First-principles data

reaction SiH* → H* + Si* on Ni/Si-terminated NiSi(010) (axes b < a < c) by rev-vdW-DF2 => TS Si···H distance (bond cleavage) 1.96 Å, abs(ν_imag) at the TS, rigid slab 67 cm^-1, Bader charge on the adsorbate in the transition state (net) -0.27 e, zero-point vibrational energy correction to the forward reaction barrier -0.03 eV
Si dangling bond (backed by one Ge, one O and one Si) with added O near the interface of HfO2/SiO2 on Si0.75Ge0.25(001) strained to Si, 0.6 Å into the Si0.75Ge0.25 from interface 1, the upper (001) face of Si0.75Ge0.25 against SiO2 by HISS (remark: one site in one model; one charge is only metastable; a lower structure may be missing; the passivant also bonds to other atoms; the defect moves or rebonds away from this site; the same calculation in HSE06 missed its lab check) => (+1/0) charge transition level above the VBM of Si0.75Ge0.25 1.33 eV
reaction cod* → cyclo[CCH2CH2CHCHCH2CH2CH]* + H* on Si-terminated IrSi(011) (axes b < a < c), cod: 1,5-cyclooctadiene by harmonic transition-state theory on optB88-vdW//rev-vdW-DF2 (remark: the same calculation in rev-vdW-DF2 missed its lab check on barriers) => log10 of the forward rate constant in s⁻¹ at 200 °C 3.5, log10 of the forward rate constant in s⁻¹ at 300 °C 5.3, log10 of the forward rate constant in s⁻¹ at 400 °C 6.5, 300 °C reverse rate constant per site at unit coverages, log10(k/s⁻¹) 8.7, log10 of the probability of reaction per surface impingement from the gas at 300 °C -0.4
Si₂Ge≡Ge• centre near the SiO2/relaxed Si0.75Ge0.25(001) interface, 0.9 Å into the Si0.75Ge0.25 from interface 1, total charge 0, reaction: Ge• + H2 → Ge-H + H by r²SCAN + transition-state theory with a kT/h prefactor (remark: one path at one site in one model; the released atom ends up bonded, not free; an end point may not be fully relaxed; the same calculation in HSE06 missed its lab check) => decadic logarithm of the forward rate constant in 1/s, corrected for zero-point energy, at 125 °C -2.0, decadic logarithm of the forward rate constant in 1/s, corrected for zero-point energy, at 400 °C 4.3, log10 of the ZPE-corrected reverse rate constant in s⁻¹ at 125 °C 7.7, log10 of the ZPE-corrected reverse rate constant in s⁻¹ at 400 °C 10.1
Cl-covered Si(001)-2×1, with one C atom just under the site, reaction SiH4(g) + Cl* → H* + SiH3Cl(g) (exchange with a surface group; the two bonds swap partners) at a surface Si atom, 2.36 nm² cell by r²SCAN+rVV10 => difference in zero-point energy between the transition state and the adsorbed state 0.02 eV, ZPE contribution to the saddle-point energy relative to the separated reactants 0.05 eV, ZPE contribution to the adsorption energy of the precursor state before reaction 0.03 eV, ZPE correction to the reaction energy, separated reactants → separated products 0.04 eV
inward transport of atomic oxygen at the RuAl (100) facet terminated by aluminum, 1.4 O atoms/nm², from its most stable site on the surface to that up to 2.15 Å deep by RPBE + harmonic transition-state theory on rescaled rev-vdW-DF2 geometries and vibrations (remark: not checked against measurements) => log₁₀ k (T = 200 °C, k in s⁻¹) -32.5, log₁₀ k (T = 300 °C, k in s⁻¹) -24.7, log₁₀ k (T = 400 °C, k in s⁻¹) -19.2
ZrO2(-111) (monoclinic, clean surface), C atom (bonded to 3 H and C) of intact adsorbed acetic acid, coverage 0.75 per nm² by HSE06 ΔSCF on r²SCAN+rVV10 geometries (remark: its lab check passed, but had no case like this; at best metastable, as a reacted form is lower) => C 1s binding energy (referenced to the vacuum level of the adsorbate-free surface, calibrated to one measured line) 290.27 eV
the gas-phase dissociative electron attachment e⁻ + InMe2I → InMeI + CH3⁻ by r²SCAN-D4//ωB97X-D3(BJ) (remark: not checked against measurements) => thermodynamic threshold energy at 0 K 2.46 eV
an isolated pair of neutral K and Mo atoms, lowest electronic state found by scalar-relativistic r²SCAN => energy of the next electron configuration found above the lowest at 2.8 Å separation 0.59 eV, energy of the next electron configuration found above the lowest at 3 Å separation 0.54 eV
wurtzite GaN (P63mc), substitutional germanium impurity at the nitrogen site, net spin 2 μB at charge +1 and 1 μB at charge 0 by r²SCAN (remark: such values missed their lab check) => PL band width W(0 K) for electron capture by the +1 state 0.37 eV
the sublimation 1/2 Al2(tBu)4(CH5N2)2(s) → AlC9H23N2(g) (CH5N2 has SMILES C[N-]N), molecular crystal, space group P21/c, 2 formula units per primitive cell, an ordered model of a disordered crystal by r²SCAN-D4//rev-vdW-DF2 (remark: the same calculation in rev-vdW-DF2 missed its lab check on differences between like compounds) => static sublimation energy without vibrational contributions 160.8 kJ mol⁻¹, heat of sublimation at 298 K (approximated as static energy − 2RT) 155.8 kJ mol⁻¹
Si30C10O55H30 supercell representing OSG (SiCOH) with 1 terminal methyl per 3 Si, one H2O molecule by transition-state theory on r²SCAN on r²SCAN+rVV10 geometries (remark: not checked against measurements; the glass is a bond-switching model; uncertain by an order of magnitude or more; a real film may be far more permeable; in some cells one of the path's saddles is unconfirmed, so the barrier may be too low, or a lower path may be missing) => common logarithm of the infinite-dilution permeability in mol m⁻¹ s⁻¹ Pa⁻¹ at T = 200 °C (median of 5 supercells) -17.2, common logarithm of the infinite-dilution permeability in mol m⁻¹ s⁻¹ Pa⁻¹ at T = 400 °C (median of 5 supercells) -16.4
Ta (Im-3m), in tension along [100], other stresses relaxed by GGA-PBEsol (remark: the same calculation in r2SCAN missed its lab check) => tensile σ_ideal (first true-stress peak) 15.1 GPa
LiPd2Tl (I4/mmm), r2SCAN structure by GGA-PBEsol => average carrier speed at the Fermi level 10.1 ×10⁵ m/s
(101) face of low cristobalite (SiO2) carrying 4.9 NH2 per nm², reaction N-H* + AlMe2(OiPr) → N-AlMe(OiPr)* + CH4 (first ligand exchange), 1.63 nm² cell by RPBE//r²SCAN+rVV10 (remark: not checked against measurements; the surface is metastable, as it has a lower form) => ΔE_ads before reaction (negative if bound) -0.47 eV, net reaction energy including product desorption, from separated reactants to separated products -1.25 eV, overall reaction energy at the best site found, separated reactants to separated products -1.37 eV, reaction energy to the adsorbed product state, referenced to the separated reactants, before desorption -1.20 eV, E_des of the gaseous product -0.05 eV
gaseous IrH2Cl, name: chlorodihydridoiridium by ωB97X-D3(BJ) => energy of zero-point vibrations 0.445 eV
dissociation of Al(CH3CH(CH2)CH3)F* into Al(CH3CH(CH2)CH3)* and F* on Al/Ir-terminated IrAl(110) by optB88-vdW//rev-vdW-DF2 (remark: this method puts whole depositions too far uphill) => reaction energy relative to isolated adsorbed species, without coadsorbate interactions 0.83 eV
aniline adsorbed on fluorinated bixbyite In2O3(111), with 3.4 bridging F per nm², coverage 0.56 per nm², intact by RPBE-D3//r²SCAN+rVV10 (remark: not checked against measurements) => Ead (negative values indicate attraction to the surface) -1.61 eV
isolated neutral B–Cr diatomic system, lowest electronic state found, head-on collision, by centre-of-mass energy by scalar-relativistic MP2 (remark: not checked against measurements) => classical turning point at 1 eV 1.359 Å, classical turning point at 3 eV 1.313 Å, classical turning point at 10 eV 1.092 Å, classical turning point at 30 eV 0.897 Å, classical turning point at 100 eV 0.688 Å, classical turning point at 300 eV 0.4974 Å
rutile (TiO2), substitutional copper impurity at the titanium site, charge -2, spin 1/2, about C2h symmetry, nucleus: O with 2 Ti at 1.82 to 1.91 Å and 1 Cu at 2.10 Å, 2.1 Å from the atom with the most spin, mean of 2 alike by r²SCAN on HSE06 geometries => nuclear quadrupole coupling constant of ¹⁷O -1.92 MHz, spin density integrated over the atom's Voronoi cell 0.049 electrons
gaseous Rh(C5Me5)(C2H4)⁻, doublet, anion of: (ethylene)(pentamethylcyclopentadienyl)rhodium by ωB97X-D3(BJ) => shortest centre–ligand Rh–C bond distance 2.071 Å, longest center-to-ligand Rh–C distance 2.294 Å, C2H4-Rh-C5Me5 angle 162 degrees
Al_N in the TiN(001)/m-HfO2(010)/TiN(001) stack with 3.7 excess O per nm², 2.4 Å from the electrode's outer plane at interface 1, at a site bonded to 5 Ti, 9.4×10¹³ per cm² by r²SCAN (remark: one site in one model; the defect moves or rebonds away from this site; includes a wider rearrangement of the stack; not checked against measurements) => formation energy at the electrode's Fermi level (against fcc Al and N2 molecules) 1.90 eV
wurtzite Al0.67Sc0.33N doped with 16.7% Lu on the cation sites, stress-free, one quasi-random Al24Sc16Lu8N48 cell, single domain by r²SCAN (remark: the same calculation in r2SCAN+rVV10 missed its lab check) => d33 46.6 pm/V, d31 -16.7 pm/V, d15 -1.7 pm/V, effective d33,f of a film clamped by its substrate, along c 18.76 pm/V
HfO2 (P21/c), baddeleyite structure, axes a < b < c, β = 100°, in tension along [10-1], other stresses relaxed by GGA-PBEsol (remark: not checked against measurements; the functionals may not fail in the same way) => engineering tensile strain at peak stress 11.2 %